Simulation summary

an NbOI2-type monolayer of NbOBr2 at the transition state of uniform polarization reversal, doped by two symmetric gates, carriers at 300 K, atoms held fixed
functional: r2SCAN+rVV10
remark: not checked against measurements
electronic free energy relative to its polar form with 10×10¹³ holes per cm²: 20.01 meV per 8-atom cell
electronic free energy relative to its polar form with 3×10¹³ holes per cm²: 17.48 meV per 8-atom cell
electronic free energy relative to its polar form with 1×10¹³ holes per cm²: 16.72 meV per 8-atom cell
electronic free energy relative to its polar form with no carriers: 16.33 meV per 8-atom cell
electronic free energy relative to its polar form with 1×10¹³ electrons per cm²: 13.56 meV per 8-atom cell
electronic free energy relative to its polar form with 3×10¹³ electrons per cm²: 8.09 meV per 8-atom cell

zincblende Si0.5Ge0.5, C dopant on a Si site complexed with a vacant Si site (CSi–VSi), an ordered alloy, charge -1, spin 1/2, about Cs symmetry, nucleus: Si with 4 Ge at 2.40 to 2.41 Å, 2.41 Å from the atom with the most spin, mean of 2 alike
functional: HSE06
remark: the ground state is unsure; may be spin-contaminated; the isotropic part lacks core polarization
isotropic ²⁹Si hyperfine coupling a: -21.1 MHz
axial ²⁹Si hyperfine coupling b (A∥ = a + 2b): -5.97 MHz

amorphous phase of InGaZnO4, reaction Zn-O + H2O → Zn-OH + H-O of one molecule with one Zn-O bond, at one 1.97 Å bond picked for a low transition state, with the attacked Zn bonded to 4 O, and the leaving O to 2 Zn and 2 In at angles of 84°, 113° and 166° to the bond
functional: r2SCAN on r2SCAN+rVV10 geometries
remark: the same calculation in r2SCAN+rVV10 missed its lab check on reaction energies; a learned potential made the glass; other bonds change too; the search is unsure in glasses with a metal; the attacked bond doesn't fully break
reaction energy (from the free gas and the empty glass, negative if favourable): -0.20 eV

excess Mo atom in non-crystalline Nb2O5, charge +1, Fermi level at mid-gap, mean over cells' lowest sites
functional: r2SCAN+rVV10 on r2SCAN geometries
remark: not checked against measurements; a learned potential made the glass
solution energy (against bulk Mo): -0.74 eV
solution energy (against a free Mo atom): -6.72 eV

B4 ZnO, vanadium dopant on a Zn site, charge +3, no free-carrier scattering, 1e20 defects/cm³, averaged over directions
functional: HSE06 (partly with r2SCAN force constants) + T-matrix and Boltzmann transport
remark: the same calculation in r2SCAN missed its lab check on dopants that give free carriers; the defect's scattering is probably a little low
lattice thermal conductivity at 300 K (free paths limited by boundaries to 20 nm): 7.30 W/(m K)
lattice thermal conductivity at 300 K (free paths limited by boundaries to 100 nm): 11.8 W/(m K)
lattice thermal conductivity at 300 K (free paths limited by boundaries to 1000 nm): 18.6 W/(m K)

gaseous SnH2Et2, name: diethyldihydridotin
functional: r2SCAN-D4//ωB97X-D3(BJ)
remark: not checked against measurements
vertical ionization energy: 9.00 eV
adiabatic ionization energy: 8.27 eV

amorphous SiO2 with 4.1 OH per nm², etch step (*O)2Si(OH)2 + H3PO4(g) → (*O)Si(OH)2(OPO(OH)2) + *OH (H3PO4 breaking the Si-O back bond; once the site has reacted with 1 H2O), at the Si that starts bonded to O at 1.61, O at 1.63, O at 1.63 and O at 1.63 Å, whose 1.63 Å bond breaks, 1.45 nm² cell
functional: HSE06-D3(BJ)//r2SCAN+rVV10 with a CCSD(T) cluster correction
remark: r2SCAN+rVV10 missed its lab check on barriers; a higher saddle may lie on the way; one patch of a glass that a learned potential made; one site of one small amorphous model; the surface is metastable, as it has a lower form
activation barrier (from the adsorbed state): 1.25 eV
transition-state energy (relative to the separated reactants): -0.17 eV
reverse barrier: 0.75 eV

MoO(CH3)Cl3* → MoOCl3* + CH3* on Mo(111)
functional: rev-vdW-DF2
remark: this method missed its lab check; only an estimate, as no saddle converged; a reactant or product has no intact minimum; further bonds break past the saddle
activation barrier from the adsorbed reactant: 1.01 eV

O-site Cl in amorphous In-Ga mixed oxide ([In]:[Ga] = 1:1), charge +1, as a chloride ion, with Cl bonded to Ga at 2.46 Å, In at 2.50 Å, In at 2.93 Å
functional: r2SCAN
remark: a learned potential made the glass
highest harmonic wavenumber of the defect's atoms, with the host held: 317 cm-1
Bader charge of that Cl: -0.69 e

gas-phase reaction RhCl(PF3)2 + SiH4 → RhH(PF3)2 + SiH3Cl
functional: PBE0-D3(BJ)
remark: not checked against measurements
reaction enthalpy at 298 K: 12.9 kJ/mol
reaction entropy at 298 K and 1 bar: 20 J/(mol K)

α-Al2O3 in R-3c, Sb dopant on an Al site (SbAl), neutral, 1e20 defects/cm³, averaged over directions
functional: HSE06 (partly with r2SCAN force constants) + T-matrix and Boltzmann transport
remark: the same calculation in r2SCAN missed its lab check; may not be converged in the phonon mesh
reduction of the lattice thermal conductivity at 300 K: 32 %
added thermal resistivity at 300 K: 12 m K/kW

clean TiN(100), reaction tBuCOOH → O2CtBu* + H* (by O-H scission, with the H going to the surface's N; tBuCOOH = pivalic acid), 1.16 nm² cell, gas at 10 Pa
functional: transition-state theory on rev-vdW-DF2//r2SCAN+rVV10
remark: this method missed its lab check on sticking probabilities; no saddle was found; the product can fall back, so it assumes a further step that takes 1 s
log10 of the net rate per site in s⁻¹, ignoring competing reactions (150 °C): 4.4
log10 of the net rate per site in s⁻¹, ignoring competing reactions (250 °C): 2.0
log10 of the net rate per site in s⁻¹, ignoring competing reactions (350 °C): -0.5
log10 of the net rate per site in s⁻¹, ignoring competing reactions (450 °C): -2.3